Computed values

| Crystal | Symmetry | System | Method | Electron effective mass [m_e] |
|---|---|---|---|---|
| rhombohedral MgZn2In2O6 | R3m, rhombohedral | (0001)-plane biaxial strain: +2.4% | PBE | 0.17 |
| cubic LaLuAl2O6 | Fm-3m, cubic | - | PBEsol | 0.48 |